DFT results

- orthorhombic Ba2Pd4As3Bi (C222, #21), Ag substituting for Pd (Ag(Pd)) (site 2 of 3), 1 of 12 replaced: PBEsol density of states within about 0.4 eV of the Fermi energy 0.504 states/eV per atom
- Y5TiN6 (C2/m): r²SCAN density of states within about 0.4 eV of the Fermi energy 0.167 states/eV per atom
- Ti3Nb3Ir2 (R32), neutral Nb vacancy, 32-atom cell: HISS density of states within about 0.4 eV of the Fermi energy 0.605 states/eV per atom
- hexagonal Sn3Y10As3 (P-62m, #189), neutral antisite As on the Sn sublattice (As(Sn)), 32-atom supercell: r²SCAN+D3(BJ) density of states within about 0.4 eV of the Fermi energy 0.664 states/eV per atom
- tetragonal FeNb2B2 (P4/mbm, #127), Ni substituting for Fe (Ni(Fe)), 1 of 6 replaced: PBEsol density of states within about 0.4 eV of the Fermi energy 0.547 states/eV per atom, spin polarisation near the Fermi level 30.85 %, M_tot per cell 8.641 Bohr magnetons, max. atomic spin moment ms 1.647 Bohr magnetons
- rhombohedral Al4Co2Mn (R-3m, #166): r²SCAN density of states within about 0.4 eV of the Fermi energy 0.406 states/eV per atom, max. atomic spin moment ms 3.260 Bohr magnetons
- tetragonal Rh2WMg (P4/mmm, #123): PBEsol density of states within about 0.4 eV of the Fermi energy 0.601 states/eV per atom
- cubic CoIrTiSi (F-43m, #216): PBEsol (remark: not the ground state) density of states within about 0.4 eV of the Fermi energy 0.481 states/eV per atom, spin polarisation near the Fermi level -10.88 %, max. atomic spin moment ms 1.457 Bohr magnetons
- MnFeCo2Ni4 (P4mm), neutral Fe-on-Mn antisite, 32-atom cell: PBEsol density of states within about 0.4 eV of the Fermi energy 1.069 states/eV per atom, spin polarisation near the Fermi level -9.43 %, M_tot per cell 42.87 Bohr magnetons, max. atomic spin moment ms 2.866 Bohr magnetons
- tetragonal Fe2TiZr (P4/mmm, #123), Mg substituting for Ti (Mg(Ti)), 1 of 8 replaced: PBEsol density of states within about 0.4 eV of the Fermi energy 0.536 states/eV per atom
- orthorhombic Ag4Ba2SbAs3 (C222, #21): HSE12s density of states within about 0.4 eV of the Fermi energy 0.249 states/eV per atom
- orthorhombic Pt2BaAs (Fddd, #70): r²SCAN+D3(BJ) density of states within about 0.4 eV of the Fermi energy 0.343 states/eV per atom
- monoclinic SnTiS2Se2 (Cm, #8), As substituting for S (As(S)) (site 3 of 3), 1 of 12 replaced: HISS density of states within about 0.4 eV of the Fermi energy 0.196 states/eV per atom
- trigonal TiTa2C3 (P-3m1, #164), N substituting for C (N(C)) (site 4 of 4), 1 of 24 replaced: HSE06 density of states within about 0.4 eV of the Fermi energy 0.231 states/eV per atom
- half-Heusler NiMnSb (F-43m), neutral Sb vacancy, 24-atom cell: BLYP density of states within about 0.4 eV of the Fermi energy 0.415 states/eV per atom, spin polarisation near the Fermi level 30.32 %, M_tot per cell 32.05 Bohr magnetons, max. atomic spin moment ms 3.700 Bohr magnetons
- MgNi3 (P-4m2): MS-B86bl density of states within about 0.4 eV of the Fermi energy 1.086 states/eV per atom
- rhombohedral W2NbTaC3 (R3m, #160): HISS density of states within about 0.4 eV of the Fermi energy 0.343 states/eV per atom
- monoclinic PtLa4SeS2 (P2/m, #10), N substituting for S (N(S)) (site 1 of 2), 1 of 8 replaced: vdW-DF-C09 density of states within about 0.4 eV of the Fermi energy 0.655 states/eV per atom
- hexagonal ZnMg3Ca2 (P6_3/mmc, #194): r²SCAN density of states within about 0.4 eV of the Fermi energy 0.550 states/eV per atom
- Pt2Sn3 (P63/mmc), Ge substituting for Pt, 6.25% Ge: LDA density of states within about 0.4 eV of the Fermi energy 0.344 states/eV per atom
- tetragonal Ta3Ti (P4/mmm, #123): PBEsol density of states within about 0.4 eV of the Fermi energy 1.484 states/eV per atom
- Ti2Sn (I4/mmm), neutral Ti-on-Sn antisite, 27-atom cell: r²SCAN density of states within about 0.4 eV of the Fermi energy 0.950 states/eV per atom
- orthorhombic Pd2La3Ge2 (Immm, #71): SG4 density of states within about 0.4 eV of the Fermi energy 0.843 states/eV per atom
- monoclinic NbSi3C4 (Pm, #6), P substituting for C (P(C)) (site 1 of 8), 1 of 16 replaced: LDA density of states within about 0.4 eV of the Fermi energy 0.213 states/eV per atom
- hexagonal GaTi4C3 (P6_3/mmc, #194), N substituting for C (N(C)) (site 2 of 2), N doping level: 16.7%: LAK density of states within about 0.4 eV of the Fermi energy 0.299 states/eV per atom
- tetragonal NiRh2Mg (I-4m2, #119), neutral antisite Mg on the Rh sublattice (Mg(Rh)) (site 1 of 2), 32-atom supercell: r²SCAN density of states within about 0.4 eV of the Fermi energy 0.901 states/eV per atom
- trigonal Ti2NbSi2C5 (P3m1, #156): PBEsol density of states within about 0.4 eV of the Fermi energy 0.314 states/eV per atom
- trigonal Pt2Rh3Ru5 (P3m1, #156): r²SCAN density of states within about 0.4 eV of the Fermi energy 1.140 states/eV per atom
- tetragonal InLa2MgN (P4/mmm, #123), neutral Mg vacancy (V(Mg)), 30-atom supercell: rev-vdW-DF2 density of states within about 0.4 eV of the Fermi energy 0.541 states/eV per atom
- orthorhombic Cu4Ag3Pt (Pmm2, #25), Pd substituting for Cu (Pd(Cu)) (site 1 of 4), Pd doping level: 25%: WC density of states within about 0.4 eV of the Fermi energy 0.396 states/eV per atom
- cubic FeCo2Si (Fm-3m, #225), Cu substituting for Fe (Cu(Fe)), 1 of 8 replaced: r²SCAN density of states within about 0.4 eV of the Fermi energy 0.233 states/eV per atom, spin polarisation near the Fermi level 37.88 %, M_tot per cell 41 Bohr magnetons, max. atomic spin moment ms 3.067 Bohr magnetons
- monoclinic Zn8Ni4Y (C2/m, #12), Pt substituting for Ni (Pt(Ni)), 1 of 8 replaced: r²SCAN density of states within about 0.4 eV of the Fermi energy 0.479 states/eV per atom